First-principles data

compound; space group; system; theory; remark; result; experiment
antifluorite dimagnesium germanide; Fm3̄m, No. 225; -1% uniaxial strain along [001]; SevenNet-0 (machine-learned potential); -; atomic volume 21.9 A^3/atom; -
rhombohedral C₃I₃N₃; R3̄c, No. 167; at 3 GPa; r2SCAN+D3(BJ); -; atomic volume 18.9 A^3/atom; -
cubic IrSn₂; Fm3̄m, No. 225; +1.6% biaxial strain in the (001) plane, other dimensions held; r²SCAN; -; theoretical energy band gap 0.00 eV; unstrained IrSn2 (Fm-3m): band gap 0 eV (a metal, no gap)
orthorhombic TaTiCo₆; Pmm2, No. 25; -; MACE-MPA-0 (machine-learned potential); without LO-TO splitting; maximum zone-center phonon frequency (no LO-TO splitting) 244 cm^-1; -